First-principles data

compound & symmetry & system & method & remark & relative decrease in lattice thermal conductivity κL at 300 K [%] & excess thermal resistivity at 300 K [m K/kW] \\
\hline
C & Fd-3m & interstitial F, neutral, 1 unpaired electron, 1e20 defects/cm³ & PBEsol (partly with r2SCAN force constants) + T-matrix and Boltzmann transport & the same calculation in r2SCAN missed its lab check; leaves out scattering by the defect's spin or reorientation; from a small supercell, whose images affect the defect strongly; rough, as an atom is too loosely held to be harmonic & 64 & 0.77 \\